First-principles data

When MgZnGeO4 (Imma) is calculated with GAM (remark: doubtful: it includes the strain energy of another functional's geometry), the formation energy is -1.7 eV/atom.
In the lab, AuCu3 (Pm-3m) shows a formation enthalpy of -26.8 kJ/mol (L12). We ran HSE06 on L12 AuCu3 (Pm-3m) (remark: doubtful: it includes the strain energy of another functional's geometry) and found that its formation energy is -0.1 eV/atom.
We ran r²SCAN on Hf2WTiO8 (Imm2) and found that its formation energy is -3.2 eV/atom.
When YMnSiN (P4/nmm) is calculated with HSE06 (remark: doubtful: it includes the strain energy of another functional's geometry), the formation energy is -0.8 eV/atom.
We ran PET-OMat-S (machine-learned potential) on ZrNbCGe (P-3m1) and found that its formation energy is -0.7 eV/atom.
When CaZrIr2 (P4/mmm) is calculated with LDA (remark: doubtful: it includes the strain energy of another functional's geometry), the formation energy is -0.7 eV/atom.
When Ag3PdZn2Si4 (C2) is calculated with PET-OMAD-S (machine-learned potential), the formation energy is 0.0 eV/atom.
We ran GGA-PBEsol on BaLuCuS3 (Cmcm) and found that its formation energy is -1.8 eV/atom.
When V2MoWPd8 (I4/mmm) is calculated with SevenNet-l3i5 (machine-learned potential), the formation energy is -0.2 eV/atom.
We ran PET-MAD-S 1.6 (machine-learned potential) on Zr3Pt3ZnGa2 (Amm2) and found that its formation energy is -1.0 eV/atom.
We ran PET-OMat-S (machine-learned potential) on WMo2ReSe8 (Pm) (remark: doubtful: it includes the strain energy of another functional's geometry) and found that its formation energy is -0.5 eV/atom.
When HfZr3Fe4Cu2 (P1) is calculated with r²SCAN, the formation energy is 0.1 eV/atom.